C₆H₁₀F₆N₂Si (No. 13), at 4 GPa by r²SCAN+rVV10 => hole eff. mass (directional harmonic avg.) 3.797 m_e
Sr₂BiPO₆ (No. 36) by DFT-r2SCAN (remark: doubtful) => hole eff. mass (directional harmonic avg.) 5.966 m_e